According to DFT-LDA, V₂AlC MAX phase in P6₃/mmc, No. 194 (remark: the same as without the splitting, since it is a metal in LDA) has a highest zone-centre mode frequency (LO/TO splitting included) of 736 cm-1.
At the r²SCAN0 level, rock-salt BaSe shows a highest zone-centre mode frequency (LO/TO splitting included) of 176 cm-1 and a LO phonon frequency at Γ of 176 cm-1. In experiments on BaSe (Fm-3m), the zone-centre LO phonon is 156 cm⁻¹.
At the r²SCAN, harmonic level, Ruddlesden-Popper Sr₂TiO₄ shows a highest zone-centre mode frequency (LO/TO splitting included) of 727 cm-1.
According to r²SCANh, rock-salt LaS (remark: the same as without the splitting, since it is a metal in r²SCANh) has a highest zone-centre mode frequency (LO/TO splitting included) of 262 cm-1.
According to HSEsol, InSb has a highest zone-centre mode frequency (LO/TO splitting included) of 194 cm-1 and a LO phonon frequency at Γ of 194 cm-1. In the lab, InSb (F-43m) shows a zone-centre LO phonon of 191 cm⁻¹ (single crystal, 298 K, p-type, Raman backscattering).
At the DFT (PBEsol) level, Ta4AlC3 in P63/mmc (remark: the same as without the splitting, since it is a metal in PBEsol) shows a highest zone-centre mode frequency (LO/TO splitting included) of 726 cm-1.
According to r²SCAN+rVV10, Li2GeO3 in Cmc21 has a highest zone-centre mode frequency (LO/TO splitting included) of 908 cm-1.
At the PBE+U level, wolframite-type MgWO₄ in P2/c, No. 13 shows a highest zone-centre mode frequency (LO/TO splitting included) of 885 cm-1.
At the DFT (PBE) level, cubic BaZrO₃ in Pm3̄m, No. 221 shows a highest zone-centre mode frequency (LO/TO splitting included) of 662 cm-1.
At the r²SCAN+rVV10, harmonic level, 1T-TiSe₂ in P3̄m1, No. 164 (remark: the same as without the splitting, since it is a metal in r²SCAN+rVV10) shows a highest zone-centre mode frequency (LO/TO splitting included) of 303 cm-1.
At the DFT-LDA level, orthorhombic SrBi₂Nb₂O₉ shows a highest zone-centre mode frequency (LO/TO splitting included) of 890 cm-1.
At the HSE06 hybrid DFT level, zinc-blende MnS shows a highest zone-centre mode frequency (LO/TO splitting included) of 345 cm-1 and a LO phonon frequency at Γ of 345 cm-1.
At the revTPSS level, T′-Nd2CuO4 in I4/mmm (remark: the same as without the splitting, since it is a metal in revTPSS) shows a highest zone-centre mode frequency (LO/TO splitting included) of 506 cm-1.
According to revPBE, CsCl-type TlBr has a highest zone-centre mode frequency (LO/TO splitting included) of 92.3 cm-1 and a LO phonon frequency at Γ of 92.3 cm-1. In experiments on TlBr (Pm-3m), the zone-centre LO phonon is 101 cm⁻¹ (infrared reflectivity oscillator fit).
At the r²SCAN+D4 level, Si shows a highest zone-centre mode frequency (LO/TO splitting included) of 523 cm-1. Measurements on it find a zone-centre LO phonon of 63 meV (300 K).
According to r²SCANh, rock-salt NbC in Fm-3m (remark: the same as without the splitting, since it is a metal in r²SCANh) has a highest zone-centre mode frequency (LO/TO splitting included) of 522 cm-1.